Simulation summary

Crystal  Symmetry  System  Functional  Computed band gap [eV]  observed
(010) BeZn₂S₂Se surface  Imm2, No. 44  film thickness 22.2 Å  revPBE+D3(BJ)  2.73  -
PbSnS₂  Pmm2, No. 25  -  HSE06 hybrid DFT  0.00  PbSnS2 (Pnma): optical gap 1.05 eV
PdPt₃S₄  Fmmm, No. 69  -  r2SCAN meta-GGA  0.37  -
rutile ZnF2  P42/mnm  -  GLLB-SC  6.69  band gap 7.0 eV